| Formula | Symmetry | Theory | Remark | Bulk modulus B0 [GPa] |
|---|---|---|---|---|
| RbLi2AsBr6 | R-3 | PET-OMAD-S (machine-learned potential) | - | 13 |
| hexagonal Hf2GaB6 | #191 | HSE | - | 199 |
| trigonal ErSc3In2N6 | #156 | PET-OMat-S (machine-learned potential) | - | 178 |
| monoclinic LaSbO4 (lanthanum orthoantimonate) | #15 | GGA-PBEsol | - | 132 |
| monoclinic Sc3Co6AlIn2 | #12 | GGA-PBEsol | - | 150 |
| tetragonal TiMoZn4 | #123 | GGA-PBEsol | - | 135 |
| Sr2Ir3Ag | R-3m | PET-OMat-S (machine-learned potential) | - | 114 |
| tetragonal TiGaAs | #129 | PET-OMat-S (machine-learned potential) | - | 102 |
| cubic SrCaPtZn | #216 | PET-MAD-S 1.6 (machine-learned potential) | - | 49 |
| NaLi3Sr2Te4 | Cm | PET-MAD-S 1.6 (machine-learned potential) | - | 30 |
| tetragonal Ti5Fe | #123 | GGA-PBEsol | - | 134 |
| tetragonal YZrTe | #129 | GGA-PBEsol | - | 91 |
| rhombohedral Li2CaMgBr6 | #146 | PET-MAD-S 1.6+D3(BJ) (machine-learned potential) | - | 25 |
| monoclinic Al2AsPSe8 | #5 | SevenNet-0+D3(BJ) (machine-learned potential) | - | 27 |
| orthorhombic Cu2SbTe | #38 | MACE-MPA-0 (machine-learned potential) | - | 40 |
| NbPt4 | I4/m | SevenNet-l3i5 (machine-learned potential) | - | 248 |
| MgIn2S4 | I-4 | GGA-PBEsol | - | 30 |
| Sc3GaO | Pm-3m | GGA-PBEsol | - | 114 |
| trigonal BaSrPt2As2 | #164 | GGA-PBEsol | - | 78 |
| tetragonal Ga7As6N | #119 | PET-MAD-S 1.6+D3(BJ) (machine-learned potential) | - | 77 |
| marcasite iron ditelluride | #58 | PET-OMAD-S (machine-learned potential) | - | 103 |
| ScCo2Pb | Fm-3m | HSE | doubtful | 87 |
| trigonal AlB7P8 | #156 | PET-OMat-S (machine-learned potential) | - | 134 |
| GdGa3O6 | C2/m | r²SCAN | - | 137 |